DFT results

LiMgPtSn (space group F-43m) by DFT-r2SCAN (remark: without LO-TO splitting) → top optical phonon 344 cm-1
Na2CuInP2 (space group P-4m2) by PET-OMAD-S (machine-learned potential) (remark: without LO-TO splitting) → top optical phonon 296 cm-1
SrIn2Ag (space group P4/mmm) by DFT-PBEsol (remark: without LO-TO splitting) → top optical phonon 136 cm-1
Al2NP (space group P-4m2) by PET-MAD-S 1.6 (machine-learned potential) (remark: without LO-TO splitting) → top optical phonon 629 cm-1